{"formula": "PtCu6", "sg": "I4/mmm", "case": "(101) surface, 8.0 Å film", "xc": "DFT (r2SCAN)", "mean distance to the nearest neighbour [Å]": 2.455, "distance between the film's outermost nuclei [Å]": 7.599, "shortest distance between two atoms [Å]": 2.408}
{"formula": "La2RuPd", "sg": "Fm-3m", "case": "(110) surface, 12.6 Å film", "xc": "DFT (r2SCAN)", "mean distance to the nearest neighbour [Å]": 2.824, "distance between the film's outermost nuclei [Å]": 10.37, "shortest distance between two atoms [Å]": 2.609}
{"formula": "Mg2Rh(10-10)", "sg": "P-62m, #189", "case": "19.4 Å film", "xc": "DFT (r2SCAN)", "mean distance to the nearest neighbour [Å]": 2.646, "distance between the film's outermost nuclei [Å]": 17.73, "shortest distance between two atoms [Å]": 2.572}
{"formula": "Hf2Au3", "sg": "P4/nmm", "case": "(100) surface, 3.5 Å film", "xc": "DFT (r2SCAN)", "mean distance to the nearest neighbour [Å]": 2.686, "distance between the film's outermost nuclei [Å]": 3.456, "shortest distance between two atoms [Å]": 2.652}
{"formula": "Mg2Rh6C", "sg": "Fm-3m", "case": "(111) surface, 18.1 Å film", "xc": "DFT (r2SCAN)", "mean distance to the nearest neighbour [Å]": 2.178, "distance between the film's outermost nuclei [Å]": 15.99, "shortest distance between two atoms [Å]": 1.993}
{"formula": "Ba2ThCu2S5(010)", "sg": "C2/m, #12", "case": "6.1 Å film", "xc": "hybrid DFT (HSE06)", "mean distance to the nearest neighbour [Å]": 2.493, "distance between the film's outermost nuclei [Å]": 4.512, "shortest distance between two atoms [Å]": 2.198}
{"formula": "LaScPd2(110)", "sg": "P4/mmm, #123", "case": "9.5 Å film", "xc": "DFT (r2SCAN)", "mean distance to the nearest neighbour [Å]": 2.782, "distance between the film's outermost nuclei [Å]": 7.858, "shortest distance between two atoms [Å]": 2.650}
{"formula": "CoPTe(100)", "sg": "Pca21, #29", "case": "11.6 Å film", "xc": "DFT (r2SCAN)", "mean distance to the nearest neighbour [Å]": 2.305, "distance between the film's outermost nuclei [Å]": 10.38, "shortest distance between two atoms [Å]": 2.133}
{"formula": "PtCu2", "sg": "I41/amd", "case": "(001) surface, 22.3 Å film", "xc": "DFT (r2SCAN)", "mean distance to the nearest neighbour [Å]": 2.588, "distance between the film's outermost nuclei [Å]": 20.43, "shortest distance between two atoms [Å]": 2.569}
{"formula": "HfTa3C2As2(11-20)", "sg": "P3m1, #156", "case": "5.0 Å film", "xc": "DFT (r2SCAN)", "mean distance to the nearest neighbour [Å]": 2.263, "distance between the film's outermost nuclei [Å]": 4.095, "shortest distance between two atoms [Å]": 2.089}
{"formula": "NbW2AlN4(11-20)", "sg": "P3m1, #156", "case": "7.5 Å film", "xc": "DFT (r2SCAN)", "mean distance to the nearest neighbour [Å]": 1.939, "distance between the film's outermost nuclei [Å]": 6.964, "shortest distance between two atoms [Å]": 1.809}
{"formula": "NbV2W3Mo6(010)", "sg": "Cmmm, #65", "case": "9.4 Å film", "xc": "DFT (r2SCAN)", "mean distance to the nearest neighbour [Å]": 2.575, "distance between the film's outermost nuclei [Å]": 7.778, "shortest distance between two atoms [Å]": 2.440}
{"formula": "Ni3Fe(100)", "sg": "P4/nmm, #129", "case": "3.7 Å film", "xc": "DFT (r2SCAN)", "mean distance to the nearest neighbour [Å]": 2.329, "distance between the film's outermost nuclei [Å]": 2.298, "shortest distance between two atoms [Å]": 2.253}
{"formula": "LaScZn2(110)", "sg": "P4/mmm, #123", "case": "7.3 Å film", "xc": "DFT (r2SCAN)", "mean distance to the nearest neighbour [Å]": 2.907, "distance between the film's outermost nuclei [Å]": 5.218, "shortest distance between two atoms [Å]": 2.788}
{"formula": "BaCaZn", "sg": "P4/mmm", "case": "(110) surface, 5.5 Å film", "xc": "DFT (r2SCAN)", "mean distance to the nearest neighbour [Å]": 3.162, "distance between the film's outermost nuclei [Å]": 3.267, "shortest distance between two atoms [Å]": 3.007}
{"formula": "Sc2CoSi2(010)", "sg": "C2/m, #12", "case": "7.8 Å film", "xc": "DFT (r2SCAN)", "mean distance to the nearest neighbour [Å]": 2.419, "distance between the film's outermost nuclei [Å]": 6.420, "shortest distance between two atoms [Å]": 2.148}
{"formula": "Au6InSn3(110)", "sg": "Cmc21, #36", "case": "13.9 Å film", "xc": "DFT-PBEsol", "mean distance to the nearest neighbour [Å]": 2.757, "distance between the film's outermost nuclei [Å]": 13.34, "shortest distance between two atoms [Å]": 2.693}
{"formula": "Ca2Rh2Sb(100)", "sg": "C2/c, #15", "case": "4.8 Å film", "xc": "DFT-PBEsol", "mean distance to the nearest neighbour [Å]": 2.647, "distance between the film's outermost nuclei [Å]": 2.843, "shortest distance between two atoms [Å]": 2.550}
{"formula": "BaAgSi", "case": "(11-20)-oriented slab, about 11 Å thick (on the ordered crystal's own axes), with Au for the outermost Ag", "xc": "DFT-PBEsol", "mean distance to the nearest neighbour [Å]": 2.748, "height between the outermost atoms [Å]": 8.822, "distance from a replaced site to the nearest atom of the rest of the film [Å]": 2.393}
{"formula": "CoSb2F12", "sg": "P-1", "case": "sheet, 2 layers", "xc": "r2SCAN+rVV10", "mean distance to the nearest neighbour [Å]": 1.905, "height between the outermost atoms [Å]": 15.45, "mean spacing of the layers [Å]": 8.133}
{"formula": "SrRuRhSi2(100)", "sg": "I-4m2, #119", "case": "4.2 Å film", "xc": "DFT (r2SCAN)", "mean distance to the nearest neighbour [Å]": 2.493, "distance between the film's outermost nuclei [Å]": 2.322, "shortest distance between two atoms [Å]": 2.312}
{"formula": "Ta2W3", "case": "(001) film, about 8 Å thick ({100} on the underlying cubic axes), with Mo for the outermost W", "xc": "DFT-PBEsol", "mean distance to the nearest neighbour [Å]": 2.686, "height between the outermost atoms [Å]": 6.070, "distance from a replaced site to the nearest atom of the rest of the film [Å]": 2.662}
{"formula": "CN", "case": "(010)-oriented slab, about 11 Å thick, with Ge for the outermost C", "xc": "DFT-PBEsol", "mean distance to the nearest neighbour [Å]": 1.490, "height between the outermost atoms [Å]": 10.47, "distance from a replaced site to the nearest atom of the rest of the film [Å]": 1.941}
{"formula": "Ta3Al(010)", "sg": "Cmcm, #63", "case": "14.2 Å film", "xc": "DFT (r2SCAN)", "mean distance to the nearest neighbour [Å]": 2.767, "distance between the film's outermost nuclei [Å]": 12.06, "shortest distance between two atoms [Å]": 2.693}